DFT results

Pd-Ni compound PdNi4, (110)-oriented film, film thickness ~9 Å, {100}-oriented with respect to the parent cubic axes, Fe in place of the outermost Pd by DFT (LDA) -> N(E) within ~0.2 eV of EF 1.526 states/eV per atom, spin polarization P close to the Fermi level -78.50 %, highest spin magnetic moment among all atomic sites 3.126 μ_B
palladium zinc arsenide (Pd8Zn2As) (Immm), (001) face, slab thickness = 6.6 Å by DFT-PBEsol -> N(E) within ~0.2 eV of EF 0.667 states/eV per atom
cobalt ruthenium phosphide (CoRuP2) (P21/m), (001) face, slab thickness = 11.5 Å by DFT-PBEsol (remark: doubtful) -> N(E) within ~0.2 eV of EF 0.534 states/eV per atom
Sc-Pt-Ag-In compound ScPtAgIn (F-43m), (110) face, slab thickness = 11.6 Å by TM (remark: doubtful) -> N(E) within ~0.2 eV of EF 0.522 states/eV per atom